Computed values

Crystal	Symmetry	Case	experiment	Method	Computed band gap E_g [eV]
CdMgSSe	#156	-	-	PBE+D3(BJ)	1.29
Zr3Fe4Sb2	#189	+4.5% strain applied along the [11-20] axis	-	PW91	0.00
SrPbZr2O6	#121	-	-	revTPSS	3.41
Cd3S2Se	#157	-	-	r2SCAN	1.43
TiSiO4	Cmmm	-0.75% uniaxial strain along [100]	-	GW (G0W0@PBE)	2.71
karrooite (magnesium dititanate)	-	(001) biaxial strain, ε = +1.5%	unstrained MgTi2O5 (Cmcm): band gap = 3.6 eV (298 K)	GLLB-SC	4.77
BiSbS3	-	freestanding sheet	-	HSE06@PBE	1.40
zinc-blende AlP	F-43m	-	band gap = 2.45 eV (300 K, indirect)	WC	1.49
KLiTa2O6	#146	-	-	HSE06@PBE	4.68
YScInN3	P3m1	-	-	HSE03	2.04
La4LuSc3O12	#2	-	-	HSE06	5.86
ZrSi2O6	#21	-	-	PBE0@PBE	7.54
SrAl2TiO6	#123	-	-	LDA (VWN)	0.36
SnSSe	-	sheet	-	HSE06@PBE	0.75
MnMoGa2	#11	-	-	WC	0.00
K2TaNbO6	P4/mmm	+3.6% shear strain between [001] and [100]	unstrained KTa0.5Nb0.5O3 (alloy): band gap = 3.6 eV	PBEsol0	3.55
WCr3O12	#6	(001) biaxial strain, ε = -1.5%	-	r²SCAN+rVV10	1.32
CdZn3S3Se	#160	-1.5% strain applied along the [0001] axis	-	r2SCAN	2.01
Ag2TeO3	C2/m	-3% uniaxial strain along [100], other dimensions held	-	PBEsol	0.87
GaP (gallium phosphide)	#166	-	GaP (F-43m): band gap = 2.24 eV (p-type)	rSCAN	1.02
NiAs-type PtSb	-	(11-20) biaxial strain, ε = +2%	unstrained PtSb (B8_1, P63/mmc): band gap = 0 eV (a metal, no gap)	PBE	0.00
PbZnSSe	#156	+3% strain applied along the [0001] axis	-	HSE06@PBE	1.05
W2SeTe3	#156	+2.4% strain applied along the [11-20] axis	-	LDA	0.60
Al4NPAs2	#8	(001) biaxial strain, ε = +1.5%	-	r²SCAN+rVV10	0.27